According to HSE06, ordered Mg0.5Zn0.5La(110) (P4/mmm) (5.3 Å thick) (remark: doubtful: it includes the strain energy of another functional's geometry) has a surface energy of 0.83 J/m2.
According to GGA-PBEsol, Ru4VZr5(110) (P4/mmm) (6.8 Å thick) (remark: doubtful) has a surface energy of 2.24 J/m2.